First-principles data

We ran DFT-r2SCAN on dilute O_N in Hf5C4N (Immm, no. 71) (remark: with a chemical potential of -3.81 eV for the replaced atom) and found that its E_sol relative to the pure solute element is -5.66 eV.
When N_S in CoAsS (Pmn21, no. 31) is calculated with r2SCAN with HSE06 band edges, the transition level ε(0/-) measured from the VBM is 0.01 eV and the transition level ε(0/-) measured down from the CBM is 0.80 eV.
When H_i in Ba3Si2As4 (C2/c, no. 15) is calculated with r2SCAN+rVV10 with HSE06 band edges, the transition level ε(+/-) measured from the VBM is 0.80 eV and the transition level ε(+/-) measured down from the CBM is 0.53 eV.
We ran r2SCAN+rVV10 with HSE06 band edges on Li_Zn in barium calcium zinc phosphide (BaCaZnP2) (Cmc21, no. 36) (optimal growth conditions for forming the defect) and found that its E_form (EF at midgap) is 0.14 eV.
We ran DFT-r2SCAN on the (01-11) surface of Li-Nd-Bi compound Li3NdBi2 (P-3m1, no. 164) (a half layer of Li termination above Li and Bi) and found that its γ_surf is 0.49 J/m^2.
We ran DFT-r2SCAN on V_N–C_N in w-AlN (remark: at or just beyond a band edge in HSE06) and found that its transition level ε(2-/3-) measured from the VBM is 5.19 eV.
When the (110) surface of Ca-Pb compound CaPb3 (Pm-3m, no. 221) (a half layer of Pb termination above CaPb) is calculated with DFT-r2SCAN, the mean tensile surface stress (τ11 + τ22)/2 is 0.6 N/m.
We ran DFT-r2SCAN on the (110) surface of Heusler Ni2MnSb (Fm-3m, no. 225) (Ni2MnSb termination above Ni2MnSb) and found that its γ_surf is 1.03 J/m^2.
When the (010) surface of La2CP (P1) (ending in 2 La over CP) is calculated with DFT-r2SCAN, the electron work function is 2.37 eV.
We ran DFT-r2SCAN on the (103) surface of SrCu2Ge2 (I4/mmm) (ending in Cu over Ge) and found that its electron work function is 3.63 eV.
We ran DFT-r2SCAN on the (110) surface of Ag-Sn compound Ag3Sn (Fm-3m, no. 225) (Ag3Sn termination above Ag3Sn) and found that its Ag surface-atom displacement along the outward normal, referenced to the slab center is -0.07 Å and its Sn surface-atom displacement along the outward normal, referenced to the slab center is 0.19 Å.
We ran r2SCAN+rVV10 on Ag2SnTeS2 (Imm2) and found that its calculated E_gap is 0.34 eV.
When the (11-20) surface of SrC2O2N2 (R3c, no. 161) (O termination above O and Sr) is calculated with DFT-r2SCAN, the γ_surf is 0.83 J/m^2.
We ran DFT-r2SCAN on the (0001) surface of Ba3P6O6N8 (P-3) (ending in half a plane of Ba over Ba and 3 O, from the bulk band edges) and found that its ionization energy is 3.22 eV.
We ran r2SCAN+U on silver iron molybdenum oxide (AgFe2Mo3O12) (P-1, no. 2) and found that its formation energy relative to the convex hull is 19 meV atom⁻¹ and its theoretical density is 4.52 g/cm^3.
When the (110) surface of bismuth gallium sulfide (Bi3GaS6) (Cmc21, no. 36) (S termination above Bi, from the bulk band edges) is calculated with DFT-HSE06, the ionization energy is 6.36 eV.
We ran DFT-r2SCAN on neutral V_Fe in lanthanum iron silicide (LaFe9Si4) (I4/mcm, no. 140) (Wyckoff position 4d at (0, 0.5, 0), in the Fe-rich limit) and found that its energy of formation is 1.07 eV.
When the (110) surface of zincblende Ge0.5Si0.5 (GeSi termination above GeSi) is calculated with DFT-r2SCAN, the electron work function is 5.04 eV.
We ran r2SCAN+rVV10 on the (111) surface of cesium cadmium gold sulfide (CsCdAuS2) (Cmme, no. 67) (a half layer of Cs termination above a half layer of Au, a half layer of Cs and Cd, from the bulk band edges) and found that its electron affinity (EA) is 1.90 eV.
We ran r2SCAN with HSE06 band edges on Mg_Y in strontium yttrium oxide (SrY2O4) (Cmcm, no. 63) and found that its zero-phonon line for electron capture in charge state 0 is 3.35 eV, its relaxation energy for electron capture in charge state 0 is 1.19 eV, its average phonon energy for electron capture in charge state 0 is 45 meV, its lower limit on the Huang–Rhys factor for electron capture by a center of charge 0 is 26.4, its classical activation energy for non-radiative electron capture by a centre of charge 0 is 0.97 eV and its Eem (radiative e⁻ capture, initial charge 0) is 2.16 eV.
When the (100) surface of Co-Pd compound CoPd3 (P4/mmm, no. 123) (a half layer of Pd termination above CoPd) is calculated with DFT-r2SCAN, the γ_surf is 1.78 J/m^2.
When the (110) surface of Ag2CdGeTeSe3 (Cm, no. 8) (a half layer of Cd termination above Se, from the bulk band edges) is calculated with DFT-HSE06, the electron affinity (EA) is 5.06 eV.
We ran r2SCAN+U on the (110) surface of gallium chromium molybdenum oxide (Ga2CrMoO6) (C2/c, no. 15) (O termination above Cr) and found that its O surface-atom displacement along the outward normal, referenced to the slab center is -0.02 Å.
When Si on Ga's site next to Sn on Ga's site in beta-Ga2O3 (C2/m) is calculated with DFT-HSE06 (remark: shallow levels aren't counted), the only thermodynamically stable charge state is 2 e.